First-principles data

At the RPBE level, Ti self-diffusion in bulk hcp Ti (remark: the same calculation in r2SCAN missed its lab check) shows a migration barrier of the Ti self-interstitial of 0.31 eV.